Computed values

According to r2SCAN, an O atom (bonded to 1 In, 1 Ga and 1 Zn; 3.73 Å from the defect) at an O vacancy holding two H (charge +2; as one H on metal and a hydroxyl; the missing O was bonded to 2 In, 1 Ga and 1 Zn; nearest metals Ga at 2.0 Å, In at 2.2 Å, Zn at 2.5 Å, In at 2.5 Å and Zn at 3.2 Å) in amorphous InGaZnO$_4$ (remark: not checked against measurements; a learned potential made the glass; without the cell's charged background, about 0.2 eV higher per unit of positive charge; with the core hole its sign may differ) has an initial-state O 1s core-level binding energy shift relative to the O average in the defect-free film of -0.09 eV and an initial-state O 1s core-level binding energy shift relative to the same atom in the defect-free structure of 0.21 eV. According to r2SCAN, an O atom (bonded to 3 In and 1 Zn; 3.21 Å from the defect) at an O vacancy holding two H (charge 0; as two H on metals; the missing O was bonded to 4 In; nearest metals In at 2.3 Å, In at 2.6 Å, In at 2.6 Å, In at 2.8 Å and Zn at 3.0 Å) in amorphous In-Zn oxide (In:Zn = 1:2) (remark: not checked against measurements; a learned potential made the glass; with the core hole its sign may differ) has an initial-state O 1s core-level binding energy shift relative to the O average in the defect-free film of 0.08 eV and an initial-state O 1s core-level binding energy shift relative to the same atom in the defect-free structure of 0.14 eV. At the r2SCAN level, an O atom (bonded to 3 In and 1 Zn; 2.65 Å from the defect) at interstitial H (charge -1; as H on metal; nearest metals In at 1.8 Å, Zn at 2.1 Å, In at 2.6 Å, Zn at 2.8 Å and In at 3.0 Å) in amorphous In-Ga-Zn-O (In:Ga:Zn = 4:1:1) (remark: not checked against measurements; a learned potential made the glass; usually not the lowest form at this charge; without the cell's charged background, about 0.2 eV higher per unit of positive charge; with the core hole its sign may differ) shows an initial-state O 1s core-level binding energy shift relative to the O average in the defect-free film of 0.55 eV and an initial-state O 1s core-level binding energy shift relative to the same atom in the defect-free structure of -0.36 eV. At the r2SCAN level, an O atom (bonded to 2 Ga and 1 Zn; 3.85 Å from the defect) at interstitial H (charge -1; as H on metal; nearest metals Zn at 1.5 Å, Ga at 2.1 Å, In at 3.3 Å, Zn at 3.4 Å and Ga at 3.5 Å) in amorphous In-Ga-Zn-O (In:Ga:Zn = 1:2:1) (remark: not checked against measurements; a learned potential made the glass; usually not the lowest form at this charge; includes a lasting rearrangement of the glass; without the cell's charged background, about 0.2 eV higher per unit of positive charge; with the core hole its sign may differ) shows an initial-state O 1s core-level binding energy shift relative to the O average in the defect-free film of 0.74 eV and an initial-state O 1s core-level binding energy shift relative to the same atom in the defect-free structure of 0.25 eV. According to r2SCAN, an O atom (bonded to 2 In and 1 Zn; 2.03 Å from the defect) at interstitial H (charge -1; as a hydroxyl; nearest metals Zn at 2.4 Å, Ga at 2.5 Å, Zn at 2.6 Å, In at 2.8 Å and In at 3.0 Å) in amorphous In-Ga-Zn-O (In:Ga:Zn = 5:1:6) (remark: not checked against measurements; a learned potential made the glass; it may ionize in a larger cell; metals trap two of the electrons, and in HSE06 such forms are almost never as stable as charge +1; without the cell's charged background, about 0.2 eV higher per unit of positive charge; with the core hole its sign may differ) has an initial-state O 1s core-level binding energy shift relative to the O average in the defect-free film of 0.06 eV and an initial-state O 1s core-level binding energy shift relative to the same atom in the defect-free structure of 0.22 eV. According to r2SCAN, an O atom (bonded to 4 In; 3.47 Å from the defect) at an O vacancy (charge 0; the missing O was bonded to 3 In; nearest metals In at 1.8 Å, In at 1.9 Å, In at 2.7 Å, Zn at 3.0 Å and Zn at 3.3 Å) in amorphous In-Zn oxide (In:Zn = 1:1) (remark: not checked against measurements; a learned potential made the glass; with the core hole its sign may differ) has an initial-state O 1s core-level binding energy shift relative to the O average in the defect-free film of 0.74 eV and an initial-state O 1s core-level binding energy shift relative to the same atom in the defect-free structure of 0.10 eV. According to r2SCAN, an O atom (bonded to 1 In and 2 Ga; 2.86 Å from the defect) at interstitial H (charge -1; as H on metal; nearest metals Ga at 1.6 Å, Ga at 2.1 Å, Zn at 2.9 Å, Ga at 3.2 Å and Ga at 3.2 Å) in amorphous In-Ga-Zn-O (In:Ga:Zn = 2:1:2) (remark: not checked against measurements; a learned potential made the glass; usually not the lowest form at this charge; without the cell's charged background, about 0.2 eV higher per unit of positive charge; with the core hole its sign may differ) has an initial-state O 1s core-level binding energy shift relative to the O average in the defect-free film of 0.28 eV and an initial-state O 1s core-level binding energy shift relative to the same atom in the defect-free structure of 0.00 eV. According to r2SCAN, an O atom (bonded to 1 In and 3 Zn; 3.08 Å from the defect) at interstitial H (charge -1; as H on metal; nearest metals Ga at 1.8 Å, In at 2.1 Å, Zn at 2.6 Å, Zn at 2.7 Å and In at 3.0 Å) in amorphous In-Ga-Zn-O (In:Ga:Zn = 2:1:1) (remark: not checked against measurements; a learned potential made the glass; usually not the lowest form at this charge; without the cell's charged background, about 0.2 eV higher per unit of positive charge; with the core hole its sign may differ) has an initial-state O 1s core-level binding energy shift relative to the O average in the defect-free film of 0.22 eV and an initial-state O 1s core-level binding energy shift relative to the same atom in the defect-free structure of 0.02 eV. At the r2SCAN level, an O atom (neighbours In at 2.13 Å (which has 7 O), In at 2.14 Å (5 O), In at 2.16 Å (6 O), In at 2.32 Å (6 O)) in amorphous In-Ga oxide (In:Ga = 3:1) (defect-free, quenched sample 1) (remark: not checked against measurements; a learned potential made the glass) shows an initial-state O 1s core-level binding energy shift relative to the O average in the defect-free film of -0.19 eV. According to r2SCAN, an O atom (bonded to 4 In; 2.35 Å from the defect) at interstitial H (charge -1; as H on metal; nearest metals In at 1.8 Å, In at 2.0 Å, In at 2.8 Å, In at 3.0 Å and In at 3.4 Å) in amorphous In-Ga-Zn-O (In:Ga:Zn = 3:1:2) (remark: not checked against measurements; a learned potential made the glass; usually not the lowest form at this charge; includes a lasting rearrangement of the glass; without the cell's charged background, about 0.2 eV higher per unit of positive charge; with the core hole its sign may differ) has an initial-state O 1s core-level binding energy shift relative to the O average in the defect-free film of 0.02 eV and an initial-state O 1s core-level binding energy shift relative to the same atom in the defect-free structure of -0.35 eV. At the r2SCAN level, an O atom (bonded to 2 In and 2 Zn; 3.05 Å from the defect) at an O vacancy holding two H (charge +2; as one H on metal and a hydroxyl; the missing O was bonded to 2 In and 2 Zn; nearest metals Zn at 1.8 Å, In at 2.1 Å, In at 2.4 Å, Zn at 3.0 Å and Ga at 3.4 Å) in amorphous In-Ga-Zn-O (In:Ga:Zn = 1:1:2) (remark: not checked against measurements; a learned potential made the glass; without the cell's charged background, about 0.2 eV higher per unit of positive charge; with the core hole its sign may differ) shows an initial-state O 1s core-level binding energy shift relative to the O average in the defect-free film of 0.18 eV and an initial-state O 1s core-level binding energy shift relative to the same atom in the defect-free structure of 0.11 eV. According to r2SCAN, an O atom (bonded to 3 Ga; 3.81 Å from the defect) at an O vacancy (charge +2; the missing O was bonded to 3 Ga; nearest metals Ga at 2.1 Å, Ga at 2.4 Å, Ga at 3.0 Å, Ga at 3.2 Å and Ga at 3.5 Å) in amorphous Ga$_2$O$_3$ (remark: not checked against measurements; a learned potential made the glass; the structure isn't a minimum in HSE06; includes a lasting rearrangement of the glass; without the cell's charged background, about 0.2 eV higher per unit of positive charge; with the core hole its sign may differ) has an initial-state O 1s core-level binding energy shift relative to the O average in the defect-free film of 0.58 eV and an initial-state O 1s core-level binding energy shift relative to the same atom in the defect-free structure of 0.02 eV.